First-principles data

According to HSE06, GaTeCl (P3m1, no. 156) has a calculated minimum direct band gap of 2.77 eV.

According to HSE06, LaAgOS (P4/nmm, no. 129) has a calculated minimum direct band gap of 2.41 eV.

At the HSE06 level, PrWN3 (R3c) (remark: 4f levels left out) shows a calculated minimum direct band gap of 2.42 eV.

At the HSE06 level, FrPaO3 (Pm-3m, no. 221) shows a calculated minimum direct band gap of 4.68 eV.

According to HSE06, NaCaSb (F-43m, no. 216) has a calculated minimum direct band gap of 2.52 eV.

According to HSE06, Hf2Br6Cl (C2/m, no. 12) has a calculated minimum direct band gap of 1.28 eV.

According to r²SCAN, SmTh2N2F5 (P3m1, no. 156) (remark: 4f levels left out) has a calculated minimum direct band gap of 2.52 eV.

At the HSE06 level, TlHgAsS3 (Cmce, no. 64) shows a calculated minimum direct band gap of 2.47 eV.

According to HSE06+D3, CuAlTe2 (P-4m2, no. 115) has a calculated minimum direct band gap of 1.80 eV, a density ρ of 5.47 g cm⁻³ and a decomposition energy (negative if stable) of 10 meV atom⁻¹. In experiments on CuAlTe2 (I-42d), the band gap is 2.06 eV. In experiments on CuAlTe2 (chalcopyrite, I-42d), the density is 5.5 g/cm³.

According to HSE06, KHf2N3 (P-3m1, no. 164) has a calculated minimum direct band gap of 3.56 eV.

At the r²SCAN level, Zn3TeO6 (R-3) shows a calculated minimum direct band gap of 2.26 eV.

According to HSE06, NaLaVO4 (P4/nmm, no. 129) has a calculated minimum direct band gap of 3.14 eV.

According to r²SCAN, CaMg2F6 (Pbcn, no. 60) has a calculated minimum direct band gap of 7.95 eV.

At the HSE06 level, NaOH (Cmc21, no. 36) shows a calculated minimum direct band gap of 5.64 eV.

According to HSE06, NaCuO2 (C2/m, no. 12) has a calculated minimum direct band gap of 2.84 eV.

According to r²SCAN, LaYAl2O6 (P21/m, no. 11) has a calculated minimum direct band gap of 5.09 eV.

At the HSE06 level, Sn2TeO7 (I-42d, no. 122) shows a calculated minimum direct band gap of 2.50 eV.

According to HSE06, MgPoO3 (Pnma, no. 62) has a calculated minimum direct band gap of 4.29 eV.

At the HSE06 level, Sr3Sn4S7 (Cm, no. 8) shows a calculated minimum direct band gap of 1.17 eV.

According to r²SCAN, LuScO2Cl2 (P2/m) has a calculated minimum direct band gap of 4.49 eV.

At the r²SCAN+rVV10 level, CdBeAl2Se5 (P1) shows a calculated minimum direct band gap of 2.81 eV.

At the r²SCAN+U level, CaNiTeO6 (P312) shows a calculated minimum direct band gap of 1.99 eV.

At the r²SCAN+U level, Bi2CuFeO6 (R3, no. 146) shows a calculated minimum direct band gap of 0.80 eV.

At the HSE06 level, Na3AuS2 (R-3c, no. 167) shows a calculated minimum direct band gap of 3.96 eV.